DFT results

- (100)-oriented ordered Ge0.5Si0.5O2 surface in Pmn21, orthorhombic, slab thickness = 4.2 Å: HSE06@PBE calculated electronic band gap 1.88 eV
- RuCoNiPdSi8 in R3m, rhombohedral: DFT (r2SCAN) calculated electronic band gap 0.00 eV
- (10-10)-oriented wurtzite CdSe surface, slab thickness = 15.2 Å: HSE06+D3(BJ) calculated electronic band gap 1.88 eV; vs experiment: bulk CdSe (P63mc): band gap = 1.7 eV (300 K)
- (100)-oriented orthorhombic PtSi surface in Pnma, orthorhombic, slab thickness = 11.3 Å: optB88-vdW calculated electronic band gap 0.00 eV; vs experiment: bulk PtSi (B31, Pnma): band gap = 0 eV (a metal, no gap)
- In2AlGaO6 in R3: rSCAN calculated electronic band gap 2.85 eV
- AlGaPAs in Cm, monoclinic: revPBE+D3(BJ) calculated electronic band gap 1.40 eV
- (0001)-oriented alpha-quartz SiO2 surface in P3221, trigonal, slab thickness = 10.9 Å: PBE0@PBE calculated electronic band gap 6.55 eV; vs experiment: bulk SiO2 (hexagonal, P3121): band gap = 8.9 eV (direct)
- BiSbTe3 in R3m: PBE+D3 (remark: doubtful: the gap is so narrow that the bands may be crossed or inverted) calculated electronic band gap 0.13 eV
- WMoTeS3, atomically thin sheet: hybrid DFT (HSE06) calculated electronic band gap 1.93 eV
- (11-20)-oriented N-phase NaNbO3 surface, slab thickness = 5.4 Å: DFT (PBE) calculated electronic band gap 3.40 eV; vs experiment: bulk NaNbO3 (Pbcm): band gap = 3.28 eV (approximate)
- SbAsO4 in P21/m, sheet, 1 layer: rev-vdW-DF2 calculated electronic band gap 3.46 eV
- (110)-oriented rock-salt ZrN surface in Fm-3m, cubic, slab thickness = 8.0 Å: DFT (PBE) calculated electronic band gap 0.00 eV; vs experiment: bulk ZrN (NaCl type, Fm-3m): band gap = 0 eV (a metal, no gap)